When interstitial C at the asymmetric 40.5° grain boundary (5 -14 3)/(-5 -13 6) (Σ23) in bcc Mo (site ranked 25 of 82 from the most stable by a learned potential, 0.66 solute atoms per nm²) is calculated with r²SCAN (remark: not checked against measurements), the E_seg relative to the most stable site in bulk Mo (negative if bound) is -1.58 eV.